First-principles data

compound & case & method & remark & mean energy of the majority-spin W d level in the conduction band (above the valence band edge) [eV] & bottom of the majority-spin W d level in the conduction band (above the valence band edge) [eV] & top of the majority-spin W d level in the conduction band (above the valence band edge) [eV] & filling of the majority-spin W d level in the conduction band [%] & share on W of the majority-spin W d level in the conduction band [%] \\
\hline
InGaZnO4 (R3m) with W on 11.1% of the Zn sites (1.4×10²¹ cm⁻³) & crystal with Ga and Zn in separate layers, periodic array of neutral dopants, at the undoped r2SCAN lattice, site symmetry m, no spin-orbit coupling & HSE06 on r²SCAN geometries & not checked against measurements & 5.96 & 5.85 & 6.00 & 0.0 & 60 \\
monoclinic β polymorph of Ga2O3 (C2/m) with Ga-site W doping (site fraction 4.17%, dopant density 1.6×10²¹/cm³) & periodic array of neutral dopants, site beside 6 O, at the undoped r2SCAN lattice, site symmetry m, no spin-orbit coupling & LAK on r²SCAN geometries & not checked against measurements; dopant states pin the Fermi level, so the carrier count is an estimate & 3.52 & 3.43 & 3.60 & 96 & 78 \\
β-Ga2O3 (C2/m) with W on 8.33% of the Ga sites (3.2×10²¹ cm⁻³) & periodic array of neutral dopants, site beside 6 O, at the undoped r2SCAN lattice, site symmetry m, no spin-orbit coupling & LAK on r²SCAN geometries & not checked against measurements & 3.38 & 2.93 & 3.64 & 100 & 79 \\